Formula, Space group, Case, Functional, Volume per atom [A^3/atom]
Sc6Ru4FeCo, P4/mmm, +3% uniaxial strain along [100], CHGNet 0.3.0 (machine-learned potential), 16.3
Ta₂HfC, "Cmmm, No. 65", -, GGA-PBEsol, 15.7
InNi₂CoSb, "P6̄m2, No. 187", -, GGA-PBEsol, 15.1
AlNb₈, "I4/mmm, No. 139", -, GGA-PBEsol, 17.3